DFT results

CoMg2Zr in P4mm, #99; r²SCAN; zirconium electric field gradient (Vzz) -1.87 ×10²¹ V/m²; EFG asymmetry parameter η at the Zr site 0.93; Zr quadrupolar coupling magnitude 7.97 MHz; highest nuclear quadrupole resonance frequency of zirconium 2.13 MHz; cobalt electric field gradient (Vzz) -1.29 ×10²¹ V/m²; EFG asymmetry parameter η at the Co site 0.94